Crystal & Symmetry & Functional & Remark & Formation energy per atom [eV atom⁻¹] \\
\hline
TaLaO$_4$ & P2/c & BLYP & doubtful: it includes the strain energy of another functional's geometry & -3.41 \\
In3GaTeSe2S & Pm & rev-vdW-DF2 & - & -0.47 \\
ordered Mg$_2$Si$_{0.75}$Ge$_{0.25}$ & Pm$\bar{3}$m & vdW-DF & - & -0.23 \\
MoNb$_2$Si$_2$ & P4/mbm & PET-OMat-S (machine-learned potential) & - & -0.55 \\
Sc$_2$O & I4$_1$/amd & HSE06 hybrid DFT & doubtful: it includes the strain energy of another functional's geometry & -2.06 \\
CuLuO$_2$ & R$\bar{3}$m & HSE06 hybrid DFT & - & -2.50 \\
Zn$_4$Au$_2$Zr$_3$ & C2/m & DFT (PBEsol) & - & -0.45 \\
HgRbF$_2$Br & P2$_1$/m & HSE06 hybrid DFT & doubtful: it includes the strain energy of another functional's geometry & -1.75 \\